{"formula": "ScZr2In3", "sg": "Cmmm", "case": "(100) surface, 8.8 Å film", "xc": "r2SCAN", "specific surface energy [J m-2]": 1.23}
{"formula": "Sb8Te3", "sg": "C2/m, no. 12", "case": "neutral N interstitial defect, 33-atom simulation cell, Sb-rich chemical potentials", "xc": "r2SCAN+D3(BJ)", "formation energy [eV]": 2.42}
{"formula": "lithium hafnium chloride", "case": "Br incorporated on the Cl sublattice in a sheet, 1 out of 24", "xc": "rMS-RPBEl", "remark": "doubtful: it includes the strain energy of another functional's geometry", "energy of substitution [eV]": 0.48}
{"formula": "MgPt5Pd2", "sg": "I4/mmm", "case": "(100) surface, 7.8 Å film", "xc": "r2SCAN", "DOS within ~0.2 eV of E_F [states/eV per atom]": 1.075}
{"formula": "indium gallium aluminum nitride In3GaAl2N6", "sg": "R3, no. 146", "case": "B incorporated on the Ga sublattice, 1 out of 4", "xc": "PBEsol", "energy of substitution [eV]": 1.40}
{"formula": "Al6P5Sb", "sg": "C2", "case": "S substituting for Sb, 1 in 4", "xc": "r2SCAN+SOC", "remark": "doubtful: it includes the strain energy of another functional's geometry", "energy of substitution [eV]": -1.09}
{"formula": "Ti-Nb-Mo compound TiNb2Mo6", "sg": "P-31m, no. 162", "xc": "TM", "average volume per atom [Å^3/atom]": 16.0}
{"formula": "MgVI4", "sg": "P2/m", "xc": "rVV10", "remark": "doubtful", "CBM effective mass [m0]": 1.16}
{"formula": "Ba-Zn-In compound Ba2Zn7In", "sg": "C222, no. 21", "case": "Sr incorporated on the Ba sublattice, 1 out of 6", "xc": "r2SCAN", "DOS within ~0.4 eV of E_F [states/eV per atom]": 0.535}
{"formula": "W-Ta-Mo-Al compound W3TaMo2Al2", "sg": "Pmm2, no. 25", "xc": "r2SCAN+SOC", "DOS within ~0.4 eV of E_F [states/eV per atom]": 0.339, "W3Mo3Al2–W3Ta3Al2 mixing energy (Pmm2 endmembers as reference) [meV per atom]": -20.97}
{"formula": "Ga6NP3As2", "sg": "Pm", "case": "neutral P interstitial, 24-atom cell", "xc": "LDA", "calculated E_LUMO − E_HOMO [eV]": 0.000}
{"formula": "Sr-Zn-Ga-Sn compound SrZnGa2Sn", "sg": "Imm2, no. 44", "case": "(100) surface, 4.5 Å thin film", "xc": "r2SCAN+SOC", "remark": "doubtful", "DOS within ~0.2 eV of E_F [states/eV per atom]": 0.486}